{"formula": "Pd5NiGeSi2", "sg": "Amm2", "xc": "DFT (PBE)", "density of states within about 0.2 eV of the Fermi level [states/eV per atom]": 0.225}
{"formula": "VZrHf₂N₄", "sg": "Pmm2", "case": "with the lattice vectors of Hf₂ZrTiN₄", "xc": "r2SCAN meta-GGA", "density of states within about 0.2 eV of the Fermi level [states/eV per atom]": 0.447}